Simulation summary

## Lu3Sb2Se (No. 164)
r²SCAN results
calculated Eg: 0.00 eV

## AgMgGaTe3 (No. 8)
HSE results
calculated Eg: 1.02 eV

## MgGa2SnN4 (No. 121)
G0W0 with spin-orbit coupling results
calculated Eg: 2.62 eV

## BiNiO(AsO4) (No. 2)
HSE results
calculated Eg: 4.37 eV

## LiCuGa2Te4 (I-4)
HSE results
calculated Eg: 1.81 eV

## ordered Mg0.75Zn0.25O (No. 31)
r2SCAN+rVV10 results
calculated Eg: 3.41 eV

## Co2TeSeBr2 (No. 25)
HSE results
calculated Eg: 0.00 eV

## Mg4VO5 (No. 87)
HSE results
calculated Eg: 3.25 eV

## CaRhBi2 (Cmcm)
r²SCAN results
calculated Eg: 0.00 eV

## Zn5Te4Se (I-4)
G0W0 with spin-orbit coupling results
calculated Eg: 2.18 eV

## Ag2MgGeO4 (No. 31)
r²SCAN results
calculated Eg: 1.05 eV

## magnesium zirconate (No. 161)
HSE results
calculated Eg: 6.45 eV

## CaMg2Au4 (I4/mmm)
r²SCAN results
calculated Eg: 0.00 eV

## Ca2CdSe3 (No. 9)
HSE results
calculated Eg: 3.21 eV

## Mo2SBr2 (No. 63)
HSE results
calculated Eg: 1.79 eV
measured: band gap 1.64 eV (single crystal, direct, freshly cleaved bulk crystal surface, p-type, scanning tunneling spectroscopy)

## LiTaTeO6 (No. 163)
HSE results
calculated Eg: 4.02 eV